Compound	System	Functional	Remark	Result
corundum (Al2O3)	magnesium dopant on an aluminum site (Mg_Al), charge -1, atom: Al with 6 O at 1.89 to 1.93 Å, 2.7 Å from the defect	r2SCAN	-	net Bader charge on Al in the ground state 2.51 e; Al Bader charge variation ΔQ with respect to the perfect lattice 0.00 e
AlN(0001) with 75% F coverage relative to the top-layer Al sites	surface Al atom (bonded to 3 N and F; 1.8 Å below the adsorbate-free surface's top heavy atom) beside reacted AlMe2Cl (split into C2H6Al (on Al and F) and Cl (on Al)), coverage 1.00 per nm²	r2SCAN on r2SCAN+rVV10 geometries	the slab has an unscreened polarization field; other products may be lower	net Bader charge of the aluminum atom in the ground state 2.43 e; final-state partial charge on Al from Bader analysis, including the charge of the core hole 2.69 e